Compound & Symmetry & Theory & Result \\
\hline
Hf2Sb & Pnnm & DFT (r2SCAN) & bulk modulus B 121 GPa \\
trigonal GeNa$_4$P$_4$Sn$_3$ & P3m1 & r²SCAN+rVV10 & ΔH$_f$ -0.37 eV atom⁻¹ \\